Calculated properties

the reaction Al(CH3)3* → Al(CH3)2* + CH3* on Al/Ni-terminated NiAl(110) precovered with 3.0 (EtCp) per nm², 1.64 nm² cell by RPBE//rev-vdW-DF2 (remark: the saddle has no imaginary mode on a rigid slab; the layer rearranges into a higher form than its reference, and a lower one may exist; any barrier to entering the layer is left out) -> energy of the transition state relative to the gas-phase reactant 0.78 eV